## CrNi$_{15}$Al$_{4}$ (space group P4/mmm, No. 123)
DFT (r2SCAN) results
magnetisation μ$_{0M}$: 0.081 T
spin polarisation P(E$_{F}$): -72 %

## ScMg$_{2}$Ru (space group P4mm, No. 99)
DFT (r2SCAN) results
D(E$_{F}$): 0.45 per eV per atom